Crystal & Space group & Method & Result & experiment \\
\hline
Ag4AuZn8 & Pmm2 & r²SCAN & V/N 16 Å^3/atom & - \\
Li2MnTi2S6 & C2/m & r²SCAN & average volume of lithium atoms by Bader partitioning 3.6 Å³; average volume of manganese atoms by Bader partitioning 10.7 Å³; average volume of titanium atoms by Bader partitioning 8.8 Å³; average volume of sulfur atoms by Bader partitioning 26.9 Å³ & - \\
Fe7GaAl4 & P-3m1 & r²SCAN & ⟨q_Bader⟩(Fe) -0.69 e; ⟨q_Bader⟩(Ga) -0.20 e; ⟨q_Bader⟩(Al) 1.25 e & - \\
Cs3Tl2PuO6 & C2/m & r²SCAN & computed bandgap energy 2.0 eV & - \\
Y2Pt3AlSi4 & P-4m2 & r²SCAN & ⟨q_Bader⟩(Y) 1.78 e; ⟨q_Bader⟩(Pt) -2.19 e; ⟨q_Bader⟩(Al) 1.86 e; ⟨q_Bader⟩(Si) 0.29 e & - \\
SrAgAl & Pnma & r²SCAN & wavelength of the dip in R(λ) 620 nm; dip reflectance 58 % & - \\
NiCuSn & P42/mmc & r²SCAN & V/N 16 Å^3/atom & - \\
FeInGaF6 & C2 & r2SCAN+U & hole mass along the a-axis 30 mₑ & - \\
TiV2 & I4/mmm & r²SCAN & shortest V–V bond length 2.68 Å; closest Ti–V contact distance 2.73 Å & - \\
Rb2Pm2NpS6 & C2/m & r2SCAN+rVV10 & formation energy -2.1 eV/atom & - \\
rosenhahnite (Ca3Si3O8(OH)2) & - & r²SCAN & G-modulus 46.5 GPa; Young's modulus 117 GPa; Poisson coefficient 0.26; density 2.90 g/cc; incompressibility K 79.2 GPa; universal anisotropy index (5G_V/G_R + K_V/K_R − 6) 0.92 & density 2.905 g/cm³ (rosenhahnite, single crystal, X-ray density from cell) \\
AuBr2Cl & P2_1/c & r2SCAN+rVV10 & electric field gradient (EFG) V_zz at chlorine nuclei 31.5 ×10²¹ V/m²; EFG asymmetry parameter η at the Cl site 0.00; Cl quadrupolar coupling constant C_Q (absolute value) 62.2 MHz; Cl NQR frequency ν_NQR (highest line) 31.1 MHz & - \\